the second transition state in the aqueous cleavage of the In-P bond of InCl2(H2O)-PH2 (a cluster model of InP) by OH⁻, 3 further explicit waters, etchant at 1 mol/L, hydrolysis; at this point: In-P breaks; B3LYP-D4/C-PCM; In-P distance (bond to the leaving group) 3.692 Å; magnitude of the imaginary frequency 33 cm-1
diamond cubic silicon, Li-Pt pair (Li_{i}–Pt_{Si}), spin-polarized, total moment 1 μB at charge state 0 and 2 μB at charge state -1; HSE (remark: the spin is unsure; such barriers missed their lab check, and real ones can be far lower); classical capture barrier from the configuration-coordinate curves (electron capture at charge 0) 0.04 eV; Marcus capture barrier (electron capture at charge 0) 0.04 eV; Marcus capture barrier (hole capture at charge -1) 1.49 eV
diamond-cubic Ge (Fd-3m), Nb on Ge's site, at the measured lattice, charge -1, spin 1, about Td symmetry; DD-PBE0 on HSE06 geometries; net spin on all the Ge atoms 0.50 electrons; net spin on all the Nb atoms 1.50 electrons
isolated Pd adatom on Pt(111); GGA-PBEsol (remark: the same calculation in r2SCAN+rVV10 missed its lab check on barriers); hopping diffusion barrier in the easiest direction 0.242 eV
the reaction CHCHO* → CHCO* + H* on Ir(100); harmonic transition-state theory on r²SCAN+rVV10//rev-vdW-DF2 (remark: the same calculation in rev-vdW-DF2 missed its lab check on barriers; the saddle has no imaginary mode on a rigid slab; the saddle is mainly another motion than the bond's breaking); log10 of the forward rate constant in s⁻¹ (200 °C) 6.3; log10 of the forward rate constant in s⁻¹ (300 °C) 7.5; log10 of the forward rate constant in s⁻¹ (400 °C) 8.3; log10 of the backward rate constant in s⁻¹ (300 °C, per site at unit coverages) 4.0
titanium disilicide (Fddd, orthorhombic), vacancy-mediated migration of Co, starting from Co_Si + V_Si, lowest-energy pair with Co moved to the Ti site, axes a < b < c; r²SCAN (remark: not checked against measurements; an upper bound; activation energies built on it missed their lab check); migration barrier (along [1-10]) 1.06 eV; upper bound on the migration barrier (in all three dimensions) 1.09 eV; top of the highest hop in which the guest moves (above the lowest guest-vacancy pair) 0.92 eV
diffusion of the pair of substitutional Ta and a vacancy on Si sites along the (112)[1-10] symmetric tilt grain boundary in C11b WSi2; RPBE (remark: not checked against measurements; may depend on the cell's width); migration barrier (along [1-10]) 3.07 eV; migration barrier in the easiest direction minus the bulk's 1.75 eV; migration barrier in the easiest direction minus the bulk's, plus the segregation energy -0.81 eV
monoclinic hafnia (P21/c, monoclinic), Nb-N pair (Nb_{Hf}–N_{O}), charge 0, on the O site with 4 Hf at 2.14 to 2.25 Å, atom: Hf with 6 O at 2.04 to 2.25 Å and 1 N at 2.19 Å, 2.2 Å from the defect; PBEsol ΔSCF on r²SCAN geometries (remark: such values missed their lab check, which had only other elements; the frozen core may make Hf's shifts 10 to 20% too large); core-level Hf 4f binding-energy shift (relative to the perfect crystal) -0.27 eV
reaction 3 MoBr4(g) + SiHCl3(g) + 11/2 H2(g) → Mo3Si(s) + 3/2 Br2(g) + 9 HBr(g) + 3 HCl(g); ωB97M-V with measured sublimation enthalpies and rev-vdW-DF2's formation energy of the solid (remark: this method missed its lab check); reaction enthalpy at 298 K 1.69 eV
hydroxylated α-cristobalite SiO2(101) (single silanols, 4.9 OH/nm²), reaction Si-O-H* + Sn(NMe2)4 → Si-O-Sn(NMe2)3* + HNMe2 (next cycle's ligand exchange; following O-H* + SiCl4 → O-SiCl3* + HCl and then O-SiCl3* + H2O → O-SiCl2(OH)* + HCl and then O-SiCl2(OH)* + H2O → O-SiCl(OH)2* + HCl and then O-SiCl(OH)2* + H2O → O-Si(OH)3* + HCl; the grafted Si is bonded to one O of the surface), calculated in a cell of 1.63 square nanometers; transition-state theory on HSE06-D3(BJ)//r²SCAN+rVV10 (remark: r2SCAN+rVV10 missed its lab check on barriers); log10 of the rate constant of crossing the barrier in s⁻¹ (from the adsorbed state, 100 °C) 8.2; log10 of the rate constant of crossing the barrier in s⁻¹ (from the adsorbed state, 200 °C) 9.2; log10 of the rate constant of crossing the barrier in s⁻¹ (from the adsorbed state, 300 °C) 9.8; log10 of the rate constant of crossing the barrier in s⁻¹ (from the adsorbed state, 400 °C) 10.3
wurtzite GaN (P63mc), Ge on Ga's site next to Mn on Ga's site, net spin 3 μB at charge +2 and 4 μB at charge +1; r²SCAN + one-dimensional multiphonon theory with HSE06 coupling (remark: the pair isn't bound at some charges; such values missed their lab check badly, and real capture can be far faster); direct multiphonon capture cross-section at 300 K (hole capture at charge +1) 7.5e-17 cm²
V2AlC (P63/mmc), Mg migration by the vacancy mechanism, on Al's site, paired with a vacancy of Al; optB86b-vdW on r²SCAN geometries (remark: not checked against measurements); solute-vacancy binding energy (positive if they attract) -0.04 eV
A-lanthana, vacancy-Hf pair (V_{O}–Hf_{La}), charge 0, spin 1/2, on the O site with 4 La at a mean 2.39 Å, about Cs symmetry, nucleus: La with 7 O at 2.36 to 2.70 Å, 3.76 Å from the atom with the most spin; PBEsol on HSE06 geometries (remark: hardly checked against measurements for such a metal; this charge is never the stable one; the orbital term is left out, and may be large; the isotropic part lacks core polarization); isotropic ¹³⁹La hyperfine coupling a 13.7 MHz; axial ¹³⁹La hyperfine coupling b (A∥ = a + 2b) 1.75 MHz
initially bare tetragonal SrTiO3(001), SrO-ended, after replacing 2.5 O per nm² by S, simulation cell with a 1.21 nm² cross-section parallel to the surface; r²SCAN+rVV10; shift of the vacuum level from the unmodified surface (against the potential deep in the slab) 1.89 eV
the reaction Al(N(CH3)3)* → Al* + N(CH3)3* on Rh(111) precovered with 9.9 AlCl per nm², 1.01 nm² cell; harmonic transition-state theory on r²SCAN+rVV10//rev-vdW-DF2 (remark: the same calculation in rev-vdW-DF2 missed its lab check on clean surfaces' barriers; the surface itself rearranges; the layer rearranges into a higher form than its reference, and a lower one may exist; an adsorbed state may be short-lived; the saddle has no imaginary mode on a rigid slab; the slab's lower magnetic state isn't used); log10 of the forward rate constant in s⁻¹ (200 °C) 7.5; log10 of the forward rate constant in s⁻¹ (300 °C) 8.6; log10 of the forward rate constant in s⁻¹ (400 °C) 9.3
one W atom on free-standing monolayer 1H-MoS2 with Nb in place of one Mo, at the transition state for passing through; r²SCAN+rVV10 (remark: the path crosses beside the opening); Hirshfeld moment of W 0.06 μB
Al/Rh-terminated RhAl(110) surface covered by a layer of N atoms, 5.3 × 10¹⁴ N atoms/cm²; RPBE on rescaled rev-vdW-DF2 geometries (remark: the same calculation in rev-vdW-DF2 missed its lab check on pure metals; metastable, as a structure with two adatoms bonded lies lower); mean adsorption energy per N atom (N taken from gaseous NH3 minus 3/2 H2, negative if exothermic) 1.48 eV
4H-silicon carbide, P-C pair (P_{Si}–C_{Si}), 4H polytype, charge 0, spin 1/2, on the quasi-cubic site of Si and the quasi-cubic site of Si, about C1 symmetry, nucleus: C with 1 C at 1.56 Å and 3 Si at 1.89 to 1.95 Å, 1.56 Å from the atom with the most spin; r²SCAN on HSE06 geometries (remark: this charge is never the stable one); net spin on the atom (in its Voronoi cell) 0.004 electrons
the reaction Co(acac)2* → Co(CH3C(O)CHC(CH2)O)(acac)* + H* on Co/Si-terminated CoSi(100) precovered with 10.2 H per nm², 1.56 nm² cell, acac: acetylacetonate; harmonic transition-state theory on RPBE//rev-vdW-DF2 (remark: may be too fast, as any rise to the separated fragments isn't counted); log10 of the reaction probability per collision from the gas (300 °C, if the layer doesn't block it) -33.2
β-Si3N4(0001) with 6.0 NH2 and 6.0 NH per nm², band of the C-C stretch of CH3 bonded to C (mixed with the rock of CH3 bonded to C; the higher in wavenumber of 2 such; 2 modes per cell) at the reacting site after the step N-H* + Hf(NEtMe)4 → N-Hf(NEtMe)3* + HNEtMe, 1.5 nm² cell; rev-vdW-DF2 (remark: such values missed their lab check in r2SCAN+rVV10; the product may have lower forms); harmonic wavenumber (intensity-weighted mean) 1030 cm-1
pseudomorphic Al0.25Ga0.75N layer on a GaN(0001) substrate, Ga atom (bonded to 3 N at 1.86 to 1.87 Å; 2.4 Å from the defect's centre; 6.0 Å into the Al0.25Ga0.75N from the interface at the N face (000-1) of GaN) at an N vacancy (charge +3; 6.1 Å into the Al0.25Ga0.75N from the interface at the Ga face (0001) of GaN) in a stack; HSE06 ΔSCF (remark: atoms' shifts narrowly missed their lab check; one small model of the interface; the alloy is an ordered stand-in); core-level Ga 2p binding-energy shift (relative to the same atom without the defect) 1.94 eV
amorphous mixed oxide of indium, gallium and zinc in the atomic proportions 3:2:1, O atom (bonded to 2 In and 1 Ga; 2.77 Å from the defect) (the higher in coupling of 2 such) at an O vacancy (charge +2; the missing O was bonded to 2 In and 1 Ga; nearest metals Ga at 2.1 Å, In at 2.4 Å, In at 2.4 Å, In at 3.5 Å and Ga at 3.7 Å); HSE06 on r²SCAN geometries (remark: such values missed their lab check; a learned potential made the glass); quadrupole coupling C_Q of ¹⁷O 5.64 MHz
aqueous cleavage of the Si-O bond of SiF3-OSiH3 (a cluster model of SiO2) by water (helped by acetic acid), 1 M etchant, 3 more waters treated explicitly, associative channel; ωB97M-V/SMD//B3LYP-D4 (remark: this method missed its lab check; no saddle was found, so a constrained structure stands in for it); Gibbs energy of the first transition state relative to the separated reactants (Si-O forms, 25 °C) 23.9 kJ/mol
reaction Ru(acac)3* → Ru(acac)2* + acac* on Ru(10-15) precovered with 5.9 CO per nm², 1.69 nm² cell, acac: acetylacetonate; rev-vdW-DF2 (remark: this method missed its lab check on clean surfaces' barriers); activation barrier from the adsorbed reactant 0.26 eV; energy of the transition state less that on the clean surface, both relative to the gas 1.08 eV
amorphous mixed oxide of indium, gallium and zinc in the atomic proportions 1:3:6, Zn atom (bonded to 4 O; 3.64 Å from the defect) at an O vacancy (charge +2; the missing O was bonded to 1 Ga and 3 Zn; nearest metals Zn at 1.7 Å, Ga at 2.3 Å, Ga at 2.6 Å, Zn at 2.8 Å and Zn at 2.8 Å); r²SCAN (remark: such values missed their lab check; a learned potential made the glass; includes a lasting rearrangement of the glass; the sign means little, as η is near 1); quadrupole coupling C_Q of ⁶⁷Zn 30.2 MHz; field-gradient asymmetry η 0.90
a shorted capacitor of polar (Pca21) Hf0.5Zr0.5O2 (001) between Ti-ended TiN(111) electrodes, 8 cation planes thick, ordered alloy, rock-salt TiN strained to fit the film, abrupt single-domain model, polarization counted from cubic fluorite, with Sc in place of all the outermost cations and 1/2 O removed for each outermost cation at its top interface, polarized away from the top interface; LDA on r²SCAN+rVV10 geometries (remark: not checked against measurements; the film became distorted at an interface; the reference film became distorted at an interface); shift of the top interface's electron barrier from the stoichiometric interface's 0.96 eV
amorphous In-Ga-Zn oxide (In:Ga:Zn = 5:1:6), O atom (bonded to 1 Ga and 3 Zn; 3.26 Å from the defect) at interstitial H (charge -1; as a hydroxyl; nearest metals Zn at 2.5 Å, Zn at 2.6 Å, Ga at 2.7 Å, In at 2.7 Å and In at 2.8 Å); LAK on r²SCAN geometries (remark: such values missed their lab check; a learned potential made the glass; it may ionize in a larger cell; metals trap two of the electrons, and in HSE06 such forms are almost never as stable as charge +1; includes a lasting rearrangement of the glass); quadrupole coupling C_Q of ¹⁷O -3.34 MHz
a single Cu adatom on Al(111) under 3% of biaxial compression; transition-state theory on RPBE with r²SCAN+rVV10's prefactor (remark: not checked against measurements; only a scale, as the barrier is under 3 kT); rate per path of hopping in the easiest direction (25 °C) 4.3e+11 s⁻¹; rate per path of hopping in the easiest direction (100 °C) 6e+11 s⁻¹; rate per path of hopping in the easiest direction (250 °C) 8.7e+11 s⁻¹; rate per path of hopping in the easiest direction (400 °C) 1.1e+12 s⁻¹
NiSi2 (Fm-3m), Fe on Ni's site, rich limits set by the pure elements or spontaneous vacancies, ignoring other compounds; RPBE on r²SCAN geometries (remark: not checked against measurements); solution energy (Ni-rich, Fe from bulk Fe) -0.53 eV; solution energy (Si-rich, Fe from bulk Fe) -1.47 eV
non-crystalline Ga-Zn oxide of metal composition Ga:Zn = 1:1, Zn atom (bonded to 6 O; 3.82 Å from the defect) at an O vacancy holding one H (charge +1; as H on metal; the missing O was bonded to 2 Ga and 2 Zn; nearest metals Ga at 1.8 Å, Ga at 2.1 Å, Zn at 2.4 Å, Zn at 2.4 Å and Zn at 3.5 Å); r²SCAN (remark: such values missed their lab check; a learned potential made the glass); quadrupole coupling C_Q of ⁶⁷Zn 15.0 MHz; field-gradient asymmetry η 0.64
CoSi2 (Fm-3m), interstitial Nb next to a vacancy of Co, in a hole beside the vacant site; PBEsol + defect scattering theory (remark: not checked against measurements); residual resistivity in the dilute limit 20.0 μΩ cm per at.%
2H-aluminum nitride, Ti-Ga pair (Ti_{Al}–Ga_{Al}), charge 0, spin 1/2, about C1 symmetry, nucleus: Al with 4 N at 1.87 to 1.90 Å, 3.15 Å from the atom with the most spin; PBEsol on HSE06 geometries; quadrupole coupling eQVzz/h of ²⁷Al 1.75 MHz; net spin on the atom (in its Voronoi cell) 0.005 electrons